- SiHCl3* → SiHCl2* + Cl* on Si-terminated C54-TiSi2(111) with preadsorbed N(CH3)2 at 3.7 nm⁻², surface cell area 1.36 nm²: harmonic transition-state theory on r2SCAN+rVV10//rev-vdW-DF2 (remark: the same calculation in rev-vdW-DF2 missed its lab check on clean surfaces' barriers; the barrier may be too high, as the path starts above the reactants' lowest state; the surface itself rearranges; only an estimate, as no saddle converged) log10 of the forward rate constant in s⁻¹ (200 °C) -0.8, log10 of the forward rate constant in s⁻¹ (300 °C) 1.3, log10 of the forward rate constant in s⁻¹ (400 °C) 2.8, log10 of the reaction probability per collision from the gas (300 °C, if the layer doesn't block it) -11.4